DFT results

Task: estimate the DFT (PBEsol) result for Fe substituting for Cu in LaCu3O4 (space group Pm-3n) (1 in 12).
Answer: N(E) within ~0.4 eV of EF 0.432 states/eV per atom, spin polarisation near the Fermi level -4.74 %, total spin moment per cell 1.895 Bohr magnetons and maximum site-projected spin moment 2.167 Bohr magnetons

Q: What does DFT (PBEsol) give for Cu6InO8 (space group I4/mmm)?
A: The N(E) within ~0.4 eV of EF is 0.449 states/eV per atom.

Q: What does DFT (PBEsol) give for RuNiAl12 (space group Amm2)?
A: The N(E) within ~0.4 eV of EF is 0.393 states/eV per atom.

Task: estimate the MVS result for a neutral Ag vacancy (11-fold site) in BaAg8Te6 (space group R-3) (30-atom cell).
Answer: N(E) within ~0.4 eV of EF 0.545 states/eV per atom

Task: estimate the DFT (r2SCAN) result for Co3Ag2Cu3 (space group Cm).
Answer: N(E) within ~0.4 eV of EF 0.600 states/eV per atom, spin polarisation near the Fermi level -55.68 % and maximum site-projected spin moment 1.903 Bohr magnetons

Task: estimate the HSEsol result for Au substituting for Cu (site 2 of 2) in Cu3In (space group I4/mmm) (1 in 24).
Answer: N(E) within ~0.4 eV of EF 0.220 states/eV per atom

Task: estimate the TM result for a Pb atom occupying a Si lattice site (Pb_Si) (site 3 of 3) in Y2Ir3GaSi4 (space group No. 21) (1/12 substitution).
Answer: N(E) within ~0.4 eV of EF 0.463 states/eV per atom

Task: estimate the TASK result for a neutral Sc vacancy in LaSc2NO2 (space group P-3m1) (24-atom cell).
Answer: N(E) within ~0.4 eV of EF 0.178 states/eV per atom

Q: What does DFT (PBEsol) give for a Zn atom occupying an In lattice site (Zn_In) in ordered MgIn0.5Ga0.5 (space group No. 123) (doped with 25% zinc)?
A: The N(E) within ~0.4 eV of EF is 0.346 states/eV per atom.

Q: What does hybrid DFT (HSE06) give for TaW3S2Se6 (space group No. 6)?
A: The N(E) within ~0.4 eV of EF is 0.183 states/eV per atom.

Q: What does LAK give for Nb substituting for Hf in Hf2S (space group P63/mmc) (1 in 16)?
A: The N(E) within ~0.4 eV of EF is 0.477 states/eV per atom.

Task: estimate the TM result for Ru5Pt3 (space group No. 35).
Answer: N(E) within ~0.4 eV of EF 1.218 states/eV per atom

Q: What does rMS-RPBEl give for a neutral N vacancy (site 1 of 6) in HfNb3V2N6 (space group P3m1) (48-atom cell)?
A: The N(E) within ~0.4 eV of EF is 0.369 states/eV per atom.

Q: What does rev-vdW-DF2 give for a neutral As-on-Rh antisite defect (As_Rh) in Ca2Rh3As (space group No. 166) (24-atom host supercell)?
A: The N(E) within ~0.4 eV of EF is 0.516 states/eV per atom.

Q: What does DFT (PBEsol) give for a Nb atom occupying a Sc lattice site (Nb_Sc) in Sc2Mn2CSi2 (space group No. 139) (1/10 substitution)?
A: The N(E) within ~0.4 eV of EF is 0.767 states/eV per atom, the spin polarisation near the Fermi level is -4.27 %, the total spin moment per cell is 5.724 Bohr magnetons and the maximum site-projected spin moment is 0.607 Bohr magnetons.

Q: What does rev-vdW-DF2 give for W2TiMoS8 (space group No. 25)?
A: The N(E) within ~0.4 eV of EF is 0.301 states/eV per atom.

Task: estimate the vdW-DF-cx result for Co3Sn4 (space group No. 166).
Answer: N(E) within ~0.4 eV of EF 0.922 states/eV per atom

Task: estimate the DFT (PBEsol) result for a neutral Sc vacancy (V_Sc) in Ba3Sc2NbO9 (space group No. 164) (30-atom host supercell).
Answer: N(E) within ~0.4 eV of EF 0.877 states/eV per atom

Q: What does hybrid DFT (HSE06) give for a neutral Ge vacancy (V_Ge) (3-fold site) in Ge2SbS3 (space group No. 2) (36-atom host supercell)?
A: The N(E) within ~0.4 eV of EF is 0.160 states/eV per atom.

Task: estimate the DFT (PBEsol) result for a Nb atom occupying a Zr lattice site (Nb_Zr) in Zr2CoZn (space group No. 123) (1/16 substitution).
Answer: N(E) within ~0.4 eV of EF 0.770 states/eV per atom, total spin moment per cell 0.000 Bohr magnetons and maximum site-projected spin moment 0.958 Bohr magnetons

Q: What does DFT (PBEsol) give for Mg5NiRh5P (space group No. 12) (intermediate pair)?
A: The N(E) within ~0.4 eV of EF is 0.326 states/eV per atom and the pairwise interaction energy ΔE_int (positive = repulsive) is -0.016 eV.

Task: estimate the rev-vdW-DF2 result for a Pb atom occupying an In lattice site (Pb_In) in SrNi4In2 (space group No. 140) (1/8 substitution).
Answer: N(E) within ~0.4 eV of EF 0.936 states/eV per atom

Q: What does DFT (PBEsol) give for a Ni atom occupying a Pt lattice site (Ni_Pt) (site 3 of 3) in Pt5Au (space group No. 123) (doped with 5% nickel) (remark: doubtful)?
A: The N(E) within ~0.4 eV of EF is 1.322 states/eV per atom.

Q: What does DFT (r2SCAN) give for a Br atom occupying a S lattice site (Br_S) in PtPS (space group No. 198) (1/16 substitution)?
A: The N(E) within ~0.4 eV of EF is 0.425 states/eV per atom.